Calculated properties

Calculations on gaseous SnMe2Br2 (name: dibromodimethyltin) with binary-encounter-Bethe (BEB) theory on G0W0 levels//ωB97X-D3(BJ) (remark: not checked against measurements) yield a total electron-impact ionization cross section Q_ion(12 eV) of 0.967 Å², a total electron-impact ionization cross section Q_ion(15 eV) of 3.77 Å², a total electron-impact ionization cross section Q_ion(20 eV) of 8.62 Å², a total electron-impact ionization cross section Q_ion(30 eV) of 14.6 Å², a total electron-impact ionization cross section Q_ion(50 eV) of 18.6 Å² and a total electron-impact ionization cross section Q_ion(70 eV) of 18.9 Å².

Calculations on an O atom (bonded to 5 Zn at 1.96 to 2.26 Å) in amorphous oxide of Ga and Zn in the atomic ratio 1:2 (sample 5, generated by quenching, no defect introduced) with HSE06 on r²SCAN geometries (remark: such values missed their lab check; a learned potential made the glass) yield a ¹⁷O C_Q of -1.46 MHz.

Calculations on the gas-phase dissociative ionization e⁻ + La(OH)(OEt)2 → La(OEt)2 + OH⁺ + 2 e⁻ with r²SCAN-D4//ωB97X-D3(BJ) (remark: not checked against measurements) yield a thermochemical onset at 0 K of 17.96 eV.

With r2SCAN, we obtain for a regular O atom (as a self-trapping site) near the interface of amorphous HfO2 on amorphous SiO2 (a-HfO2 side, 1.1 Å from interface 1, site with 2 Hf nearest neighbors) (remark: one site in one model; shallow levels aren't counted) a charge state stable throughout the band gap of amorphous HfO2 of 0.00 e.

Calculations on a Zn atom (bonded to 4 O; 2.86 Å from the defect) at an O vacancy holding one H (charge +1; as H on metal; the missing O was bonded to 2 In and 2 Zn; nearest metals In at 1.8 Å, In at 2.1 Å, Zn at 2.4 Å, Zn at 2.7 Å and Zn at 2.9 Å) in amorphous In-Ga-Zn oxide (In:Ga:Zn = 5:1:6) with HSE06 on r²SCAN geometries (remark: such values missed their lab check; a learned potential made the glass; includes a lasting rearrangement of the glass; the sign means little, as η is near 1) yield a ⁶⁷Zn NMR quadrupolar coupling parameter C_Q of -20.4 MHz.

Calculations on Mg_Zn-N_O in IGZO [P2/m] (cation-ordered model, O sublattice site surrounded by 2 Ga + 2 Zn at 1.99 Å on average, spin moment 2 μB at charge +3 and 1 μB at charge +2, higher-energy local minimum at charge +3) with r2SCAN (remark: one charge is never the lowest (negative U); the pair isn't bound at some charges; one charge would lose its carrier to a band; such values missed their lab check) yield a ħΩ (charge +3, +3/+2 configuration coordinate) of 29 meV, a reorganisation energy λ for q = +2, starting at the q = +3 equilibrium geometry of 1.35 eV, a S_HR in charge state +2, from the geometry of charge state +3 of 37 and a ħΩ (charge +2, +3/+2 configuration coordinate) of 32 meV.

Calculations on a Ga DB backed by three As atoms near the In0.5Ga0.5As(110)/Al2O3 interface (1.2 Å into the In0.5Ga0.5As from interface 1, the upper (110) face of In0.5Ga0.5As against Al2O3, total charge 0, reaction: Ga-H + H′2 → Ga-H′ + HH′) with HSE06 (remark: one path at one site in one model; not checked against measurements) yield an IS energy vs. isolated neutral passivated site + H2(g) of 0.63 eV, a TS energy vs. isolated neutral passivated site + H2(g) of 1.33 eV and a product-state energy referenced to the isolated neutral passivated defect and gaseous H2 of 0.15 eV.

Calculations on a periodic (110) heterostructure of alternating B1-phase MgO and ZnO layers (2 and 1 cation planes in turn, stress-free, space group Immm, pseudocubic axes a ≤ b, single domain at 0 K and fixed strain) with PBEsol (remark: not checked against measurements; r2SCAN+rVV10 misses the rise in permittivity seen in real (Be,Mg)O films) yield an out-of-plane dielectric constant between fields of ±1 MV/cm of 13.2, a ΔP_⊥ at an out-of-plane field of 1 MV/cm of 1.08 μC cm⁻² and an energy-storage density W at E = 1 MV/cm (E ⊥ layers) of 0.54 J/cm³.

Calculations on the reaction Si3H8* → SiH3SiH2SiH2* + H* on Si-terminated Mo3Si(110) precovered with 8.9 Si per nm² (1.35 nm² cell) with r²SCAN+rVV10//rev-vdW-DF2 (remark: not checked against measurements) yield a ΔE_r (each adsorbed species calculated separately) of -1.10 eV.

Calculations on a free-standing 0.65 nm thick (11-20) film of MoP [P-6m2] (4 atomic layers, with 5.6 Cl atoms/nm² adsorbed in an ordered layer on the top face, 300 K, current along [1-100]) with r2SCAN (remark: not checked against measurements; magnetic here, unlike the bulk, perhaps spuriously; functionals differ widely on its moments; the adsorbed atoms are so close that they probably repel and overlap) yield a ballistic conductance per unit width for a Fermi level shift of -0.2 eV of 2.56 G₀/nm, a ballistic conductance per unit width for a Fermi level shift of -0.1 eV of 2.35 G₀/nm, a ballistic conductance per unit width for a Fermi level shift of +0.1 eV of 1.84 G₀/nm and a ballistic conductance per unit width for a Fermi level shift of +0.2 eV of 2.27 G₀/nm.

With optB86b-vdW on r²SCAN geometries, we obtain for Cd migration by the vacancy mechanism in Ti2CN [I41/amd] (an ordered alloy, on Ti's site, paired with a vacancy of Ti) (remark: the same calculation in r2SCAN missed its lab check; diffusion in real samples may be far faster) an activation energy for diffusion including the vacancy formation energy relative to bulk titanium of 9.96 eV.

Calculations on ruthenium [Fm-3m] (under [110] uniaxial tensile stress) with r2SCAN (remark: past the first instability in r2SCAN) yield an energy relative to the unstrained structure at 5% tensile strain of 46.1 meV/atom, an energy relative to the unstrained structure at 7.5% tensile strain of 97.5 meV/atom, an energy relative to the unstrained structure at 10% tensile strain of 162.1 meV/atom, an energy relative to the unstrained structure at 12.5% tensile strain of 235.5 meV/atom, an energy relative to the unstrained structure at 15% tensile strain of 313.2 meV/atom and an energy relative to the unstrained structure at 17.5% tensile strain of 390.3 meV/atom.

Calculations on thermal atomic layer deposition of W on W(110) using WCl5, O2 and CH3OH, pulsed in that order (doses: 10 Pa for 2 s then 100 Pa for 10 s then 100 Pa for 10 s, with 5 s purges) with a mean-field microkinetic model on RPBE//rev-vdW-DF2 (worse than guessing on published processes) (remark: this model missed its lab check; saturation is unsure, as dense layers rebuild the surface; no growth of W, with solid W17O47 favoured; that may be false, as this functional puts deposition too far uphill) yield a net areal density of W atoms added per cycle at 400 °C of 0.00 atoms/nm².

With PBEsol, we obtain for Ir on Pt's site at the 1/2⟨110⟩ 60° dislocation in platinum [Fm-3m] (dislocation with b = 1/2⟨110⟩ lying along ⟨110⟩ in the (111) slip plane, defect–image distance 8.3 Å along the line) a nearest-neighbor distance of Ir at the dislocation core of 2.61 Å, a Löwdin Q(Ir), core site of 0.15 e, a distance of the lowest-energy site from the dislocation core centre of 2.0 Å and an excess Voronoi cell volume at its preferred segregation site in the solute-free core of -1.8 %.

With r²SCAN+rVV10, we obtain for the ligand transfer F* + Ga(NMe2)3 → NMe2* + GaF(NMe2)2, which hands NMe2 to a top Si atom (originally bonded to 3 O and 1 F) on amorphous SiO2 (4.1 F nm⁻²) (periodic surface cell, 1.45 nm² in area) (remark: one patch of a glass that a learned potential made; the surface is metastable, as it has a lower form) a zero-point vibrational energy correction to the adsorption energy before reaction of 0.04 eV.

Calculations on Ho:Hf0.5Zr0.5O2 in the antipolar Pbca phase, 6.25 cation% Ho, with compensating V_O on 1.56% of O sites (cell and ions relaxed to zero stress, single Hf15Zr15Ho2O63 SQS cell) with PBEsol (remark: not checked against measurements) yield a shortest lattice parameter of the pseudocubic cell of 5.023 Å, an intermediate pseudocubic lattice constant of 5.086 Å and a longest edge of the pseudocubic cell of 5.245 Å.

With r2SCAN, we obtain for Be_Ga-P_N in wurtzite gallium nitride [P63mc] (q = +1) a QTAIM charge of a single Ga atom 3.3 Å away from the defect centre of 1.62 e, a QTAIM charge of a single Ga atom 3.5 Å away from the defect centre of 1.62 e, a QTAIM charge of a single Ga atom 3.6 Å away from the defect centre of 1.61 e, a QTAIM charge of a single N atom 3.6 Å away from the defect centre of -1.60 e, a QTAIM charge of a single Ga atom 3.7 Å away from the defect centre of 1.61 e and a QTAIM charge of a single Ga atom 3.8 Å away from the defect centre of 1.52 e.

Calculations on reacted SiH2I2 (split into FH2ISi (with F from the slab, with no bond to the surface) and I (on Si)) on F-terminated Si(100)-(2×1) (one F per dimer atom) (areal coverage of 0.85 per square nanometer) with r²SCAN on r²SCAN+rVV10 geometries (remark: other products may be lower) yield an adsorbate-induced vacuum level shift relative to the adsorbate-free surface of -0.53 eV.

Calculations on Sc_Zr-Ta_Zr in baddeleyite (zirconia) (charge -1, spin 1/2, about C1 symmetry, nucleus: Zr with 7 O at 2.06 to 2.26 Å, 3.47 Å from the atom with the most spin) with HSE06 (remark: not checked against measurements) yield a ⁹¹Zr nuclear quadrupole coupling constant (NQCC) of -21.7 MHz and a quadrupolar asymmetry parameter η_Q of 0.13.

Calculations on the elementary step HCOOH* → HCO* + OH* over Mo(110) in the presence of 1.8 preadsorbed CH2CHCHCH2 species per nm² (slab area 1.12 × 10⁻¹⁴ cm² per cell) with harmonic transition-state theory on optB88-vdW//rev-vdW-DF2 (remark: the same calculation in rev-vdW-DF2 missed its lab check on clean surfaces' barriers; the layer has a lower arrangement that the search missed; any barrier to entering the layer is left out) yield a log10 of the reactive uptake coefficient at 300 °C, excluding site blocking by the layer of 0.0.

Calculations on the third transition state in the aqueous cleavage of the Ge-O bond of Ge(OH)3-OSiH3 (a cluster model of SiGe's oxide) by H3PO4 (6 further explicit waters, etchant at 1 mol/L, associative path; at this point: Ge-O breaks) with B3LYP-D4/C-PCM yield a length of the Ge–O bond to the leaving group of 2.535 Å and a magnitude of the imaginary vibrational frequency of 76 cm⁻¹.

With harmonic transition-state theory on RPBE//rev-vdW-DF2, we obtain for the step Al(N(CH3)2)3* ⟶ Al(N(CH3)2)2* + N(CH3)2* over Al-terminated RuAl(100) bearing 5.0 × 10¹⁴ Cl atoms cm⁻² (slab area 1.61 × 10⁻¹⁴ cm² per cell) (remark: the layer rearranges into a higher form than its reference, and a lower one may exist; any barrier to entering the layer is left out; may be too fast, as any rise to the separated fragments isn't counted) a log10 of the reactive uptake coefficient at 300 °C, excluding site blocking by the layer of -14.1.

With HSE06, we obtain for Bi_Sn in rutile tin dioxide (charge 0, spin 1/2, about D2h symmetry, nucleus: Sn with 6 O at 2.06 to 2.07 Å, 5.73 Å from the atom with the most spin, mean of 8 alike) a site spin magnetisation (Voronoi-cell integration) of 0.001 electrons and a local s-channel spin population (PAW-sphere projection) of 0.001 electrons.

With r2SCAN, we obtain for Y on Al's site next to Zr on Al's site in α-Al2O3 [R-3c] (charge +1, atom: O with 2 Al at 1.87 to 1.88 Å, 1 Zr at 2.12 Å and 1 Y at 2.35 Å, 2.1 Å from the defect) a ground-state partial charge on oxygen from Bader analysis of -1.54 e and a Bader charge difference Δq of O (defective minus pristine crystal) of 0.13 e.